Computed values

Compound & System & Functional & d_min(Al–N) at the defect [Å] \\
\hline
gallium nitride & Vac_Ga–Al_Ga, C1 geometry, q = -1 & RPBE at r²SCAN's lattice & 1.822 \\